{"compound": "monoclinic BaV(PO₄)₂", "space_group": "C2/m, monoclinic", "method": "r2SCAN+rVV10", "ΔHf [eV atom⁻¹]": -2.81}